rev-vdW-DF2//r2SCAN+rVV10 gives the reaction AlMe2(OiPr) → AlMe(OiPr)* + Me* (dissociative adsorption) on clean Cu(111) (0.88 nm² cell) (remark: not checked against measurements) a pre-reaction adsorption energy, negative when bound of -1.14 eV and an energy of the product relative to the separated reactants of -0.96 eV.
rev-vdW-DF2//r2SCAN+rVV10 gives the ligand transfer F* + SiFCl3 → Cl* + SiF2Cl2, which hands Cl to a top La atom (originally bonded to 9 F) on LaF3(0001) (1.33 nm² cell) (remark: not checked against measurements; other bonds change too) a binding energy of the reactant on the surface before reaction (negative if bound) of -0.53 eV, a ΔE_rxn (separated reactants → separated products) of -0.60 eV, a ΔE from separated reactants to adsorbed products, prior to desorption of -0.92 eV and an energy change on desorption of the gaseous product of 0.32 eV.
r2SCAN+rVV10 predicts that the reaction Sb(CH3)3(g) → Sb(CH3)2* + CH3* (dissociative adsorption) at the two atoms of one dimer (bare As and bare As) on clean GaAs(001) with the c(4×4)β reconstruction (the dimer is the middle one of its block, 1.28 nm² cell) (remark: not checked against measurements) has a pre-reaction adsorption energy, negative when bound of -0.51 eV and an E_rxn at the most stable site found (product vs. separated reactants) of -0.82 eV.
HSE06-D3(BJ)//r2SCAN+rVV10 predicts that the reaction PH3(g) + CH3* → PH2* + CH4(g) (exchange with a surface group; the molecule's H atom bonds to the surface group's C atom, and the rest of the molecule stays on the surface) at a surface In atom on InSb (110) surface, otherwise clean (a neighbouring Sb bears H, 1.80 nm² cell) (remark: not checked against measurements) has a pre-reaction adsorption energy, negative when bound of -0.83 eV, a ΔE_rxn from the separated reactants to the separated products of -0.76 eV, an energy of the adsorbed products relative to the separated reactants, before desorption of -1.04 eV and a ΔE_des of the gaseous product of 0.28 eV.
r2SCAN+rVV10 predicts that the etch step (*NH)2(*O)SiF + HF(g) → (*NH)2SiF2 + *OH (HF breaking the Si-O back bond, with a neighbouring group of the surface as the proton's relay) on amorphous Si2N2O with 1.7 × 10¹⁴ NH2/cm², 3.4 × 10¹⁴ OH/cm² and 3.4 × 10¹⁴ NH/cm² (at the Si that starts bonded to F at 1.59, O at 1.64, N at 1.69 and N at 1.71 Å, whose 1.64 Å bond breaks, 1.18 nm² cell) (remark: not checked against measurements; one patch of a glass that a learned potential made; one site of one small amorphous model; the surface is metastable, as it has a lower form) has an initial-state adsorption energy E_ad (negative for binding) of -0.99 eV and a reaction energy E_rxn of product formation at the best site located, referenced to infinitely separated reactants of -0.85 eV.
HSE06-D3(BJ)//r2SCAN+rVV10 predicts that the reaction O-H* + Ti(NEtMe)4 → O-Ti(NEtMe)3* + HNEtMe (first ligand exchange) on hydroxylated α-cristobalite SiO2(101) (single silanols, 4.9 OH/nm²) (1.63 nm² cell) (remark: not checked against measurements) has a reactant E_ad (negative for exothermic adsorption) of -1.21 eV, a ΔE_rxn (separated reactants → separated products) of -1.52 eV, a ΔE from infinitely separated reactants to infinitely separated products for the best of the sites tested of -1.93 eV, a reaction energy ΔE_r before product desorption, referenced to the separated reactants of -1.76 eV and an energy required to desorb the gaseous product of 0.24 eV.
RPBE//r2SCAN+rVV10 gives the reaction N-H* + Hf(NEtMe)4 → N-Hf(NEtMe)3* + HNEtMe (first ligand exchange) on TiN(111), with a full layer of NH in the places of the next N (0.93 nm² cell) (remark: not checked against measurements) a pre-reaction adsorption energy, negative when bound of 0.77 eV, a ΔE_rxn from the separated reactants to the separated products of 1.44 eV, an E_rxn at the most stable site found (separated products vs. separated reactants) of 0.67 eV and an energy of the adsorbed products relative to the separated reactants, before desorption of 3.21 eV.
rev-vdW-DF2//r2SCAN+rVV10 predicts that the ligand transfer F* + In(CH3)3 → CH3* + InF(CH3)2, which hands CH3 to a top Li atom (originally bonded to 5 F) on LiF(100) (1.18 nm² cell) (remark: not checked against measurements) has a binding energy of the reactant on the surface before reaction (negative if bound) of -0.56 eV.
rev-vdW-DF2//r2SCAN+rVV10 predicts that the reaction Si-H* + Si2Cl6 → Si-Si(SiCl3)Cl2* + HCl (ligand exchange on a hydrogen-ended surface; SiCl3 = trichlorosilyl) on Si0.5Ge0.5(100)-(2×1), with one H on each dimer atom (1.22 nm² cell) (remark: not checked against measurements; one random arrangement of the alloy) has a pre-reaction adsorption energy, negative when bound of -0.45 eV, a ΔE_rxn from the separated reactants to the separated products of 0.29 eV, an E_rxn at the most stable site found (separated products vs. separated reactants) of 0.19 eV, an energy of the adsorbed products relative to the separated reactants, before desorption of 0.28 eV and a ΔE_des of the gaseous product of 0.01 eV.
rev-vdW-DF2//r2SCAN+rVV10 predicts that the etch step NF3(g) → F (on 1 Ga) + NF2 (on 1 Sb) (NF3 breaking its N-F bond) on GaSb(110) (clean surface) (1.58 nm² cell) (remark: not checked against measurements) has an initial-state adsorption energy E_ad (negative for binding) of -0.15 eV and an E(product) − E(separated reactants) of -2.11 eV.
r2SCAN+rVV10 predicts that the ligand transfer F* + Ga(CH3)3 → CH3* + GaF(CH3)2, which hands CH3 to a top Sc atom (originally bonded to 5 F) on (100) ScF3 at the fivefold site (1.62 nm² cell) (remark: not checked against measurements) has a binding energy of the reactant on the surface before reaction (negative if bound) of -1.44 eV, a ΔE_rxn (separated reactants → separated products) of 1.41 eV, a ΔE from separated reactants to adsorbed products, prior to desorption of -0.43 eV and an energy change on desorption of the gaseous product of 1.85 eV.
RPBE//r2SCAN+rVV10 predicts that the ligand transfer F* + Zn(C2H5)2 → C2H5* + ZnF(C2H5), which hands C2H5 to a top Zr atom (originally bonded to 5 F and 3 O) on fluorinated monoclinic ZrO2(-111) surface at a F coverage of 18.0 nm⁻² (1.33 nm² cell) (remark: not checked against measurements; the starting site has a lower form; the surface is metastable, as it has a lower form) has a binding energy of the reactant on the surface before reaction (negative if bound) of 0.53 eV, a ΔE_rxn (separated reactants → separated products) of 1.27 eV, a ΔE from separated reactants to adsorbed products, prior to desorption of 1.56 eV and an energy change on desorption of the gaseous product of -0.29 eV.
rev-vdW-DF2//r2SCAN+rVV10 gives the reaction Si3H8(g) → SiH(SiH3)2* + H* (dissociative adsorption; SiH(SiH3)2 goes to the Sn atom and H to the Ge atom) at neighbouring atoms of two dimers in one row (bare Ge and bare Sn) on clean germanium (001) surface with a 2×1 reconstruction (2.56 nm² cell) (remark: not checked against measurements) a pre-reaction adsorption energy, negative when bound of -0.61 eV.
HSE06-D3(BJ)//r2SCAN+rVV10 gives the etch step (*N)2(*NH)Si(SH) + HCl(g) → (*N)2(*NH)SiCl + H2S(g) (HCl replacing SH) on β-Si3N4(0001) surface with 6.0 NH2 groups and 6.0 NH groups per nm² (1.50 nm² cell) (remark: not checked against measurements; a proton is already shared or passed in the adsorbed state) an initial-state adsorption energy E_ad (negative for binding) of -1.01 eV.
HSE06-D3(BJ)//r2SCAN+rVV10 gives the etch step H(g) → H (on the site's neighbour Ge), with the surface's Ge-Ge parted (the first reaction of H• near the Ge-Ge back bond of (*Ge)2(*GeBr)GeBr) on Ge(100)-2×1 with the dangling bond of every dimer atom saturated by one Br (1.28 nm² cell) (remark: not checked against measurements) an initial-state adsorption energy E_ad (negative for binding) of -0.04 eV and an E(product) − E(separated reactants) of -0.97 eV.
r2SCAN+rVV10 gives the reaction AsH2C(CH3)3(g) + Cl* → AsHC(CH3)3* + HCl(g) (exchange with a surface group; the molecule's H atom bonds to the surface group's Cl atom, and the rest of the molecule stays on the surface) at a surface In atom on otherwise clean InP(110) (a neighbouring P bears H, 1.47 nm² cell) (remark: not checked against measurements) a pre-reaction adsorption energy, negative when bound of -1.05 eV and a ΔE_rxn from the separated reactants to the separated products of 0.70 eV.
RPBE//r2SCAN+rVV10 predicts that the etch step (*Si)2(*SiH)SiH + CF3(g) → (*Si)2(*SiH)Si• + CHF3(g) (CF3• taking H) on Si(100)-2×1 with the dangling bond of every dimer atom saturated by one H (1.18 nm² cell) (remark: not checked against measurements) has an initial-state adsorption energy E_ad (negative for binding) of 0.16 eV, a ΔE (separated reactants → separated products) of -1.18 eV, a reaction energy before product desorption (relative to isolated reactants) of -1.01 eV and an E_des of the gaseous product of -0.17 eV.
r2SCAN+rVV10 predicts that the etch step CH3F(g) → CH (on 2 Al and 2 Ru) + F (on 1 Al) + 2 H (each on 1 Al and 2 Ru) (CH3F breaking its C-F bond) on unpassivated RuAl(110) surface (1.00 nm² cell) (remark: not checked against measurements; r2SCAN+rVV10's magnetism here may be an artefact) has a binding energy of the reactant on the surface before reaction (negative if bound) of -0.39 eV and an E(product) − E(separated reactants) of -3.05 eV.
ωB97M-V//r2SCAN+rVV10 gives the reaction O-H* + ZrCp(NMe2)3 → O-Zr(C5H5)(NMe2)2* + HNMe2 (first ligand exchange) on hydroxylated monoclinic HfO2(-111), with 2.3 terminal OH and 2.3 bridging OH per nm² (1.31 nm² cell) (remark: not checked against measurements) a pre-reaction adsorption energy, negative when bound of -1.58 eV, a ΔE_rxn from the separated reactants to the separated products of -0.94 eV, an E_rxn at the most stable site found (separated products vs. separated reactants) of -3.46 eV, an energy of the adsorbed products relative to the separated reactants, before desorption of -1.87 eV and a ΔE_des of the gaseous product of 0.93 eV.
HSE06-D3(BJ)//r2SCAN+rVV10 with a CCSD(T) cluster correction gives the reaction CH4(g) + H* → CH3* + H2(g) (exchange with a surface group; the two bonds swap partners) at a surface C atom on H-terminated 4H-SiC(000-1) (0.98 nm² cell) (remark: not checked against measurements) a reactant E_ad (negative for exothermic adsorption) of -0.13 eV, a ΔE_rxn (separated reactants → separated products) of 0.77 eV, a reaction energy ΔE_r before product desorption, referenced to the separated reactants of 0.72 eV and an energy required to desorb the gaseous product of 0.05 eV.
rev-vdW-DF2//r2SCAN+rVV10 gives the etch step HBr(g) → Br (on 1 Ga) + H (on 1 OH) (HBr splitting its H-Br bond, starting over Ga and O) on beta-Ga2O3(010) bearing 5.8 terminal OH/nm² and 5.8 bridging OH/nm² (1.37 nm² cell) (remark: not checked against measurements) an initial-state adsorption energy E_ad (negative for binding) of -0.36 eV.
RPBE//r2SCAN+rVV10 predicts that the ligand transfer Cl* + Hacac → acac* + HCl, which hands acac to the added Co atom (originally bonded to 4 Cl) on CoCl2(10-14) with one added CoCl2 unit (1.49 nm² cell) (remark: not checked against measurements) has a binding energy of the reactant on the surface before reaction (negative if bound) of -0.42 eV, a ΔE_rxn (separated reactants → separated products) of -0.07 eV, a ΔE from separated reactants to adsorbed products, prior to desorption of 0.00 eV and an energy change on desorption of the gaseous product of -0.06 eV.
r2SCAN+rVV10 gives the reaction OH* + MeOH → OMe* + H2O (surface group's replacement) on hydroxylated C-type (bixbyite) Y2O3(111) with 3.1 bridging OH per nm² (1.94 nm² cell) (remark: not checked against measurements) a reactant E_ad (negative for exothermic adsorption) of -1.15 eV.
r2SCAN+rVV10 predicts that the ligand transfer F* + SiCl4 → Cl* + SiFCl3, which hands Cl to a top Mg atom (originally bonded to 5 F) on MgF2(110) (1.58 nm² cell) (remark: not checked against measurements) has a binding energy of the reactant on the surface before reaction (negative if bound) of -0.73 eV and a ΔE from separated reactants to adsorbed products, prior to desorption of -0.42 eV.